Calculated properties

| Crystal | Case | Theory | Remark | Result |
|---|---|---|---|---|
| (101̄) 1T''-vanadium ditelluride surface | Te termination above V | r2SCAN+rVV10 | - | on-site magnetic moment μ of the outermost V atoms 1.25 μB |
| (001) orthorhombic holmium orthoferrite surface | O termination above 2 O and Ho | r2SCAN+U | 4f moments left out | on-site magnetic moment μ of the outermost Fe atoms 3.78 μB |